{"formula": "chromium monogermanide (CrGe)", "case": "(10-10) slab, thickness ~12 Å, Ga replacing the outermost Ge atoms", "xc": "HISS", "theoretical band gap [eV]": 0.00}
{"formula": "Sc₂Ni₆Si", "case": "(0001) slab, with a thickness of about 11 Å, orientation given in the ordered crystal's own axes", "xc": "DFT (PBEsol)", "density of states within about 0.2 eV of the Fermi level [states/eV per atom]": 0.460}
{"formula": "Sc3Hf2N4", "sg": "C2/m", "case": "(001) surface, 13.4 Å film", "xc": "hybrid DFT (HSE06)", "remark": "doubtful: it includes the strain energy of another functional's geometry", "surface energy [J/m²]": 2.13}
{"formula": "YFBr2", "case": "I substituting for Br in a sheet, 1 in 18", "xc": "r2SCAN+rVV10", "electron affinity [eV]": 3.55}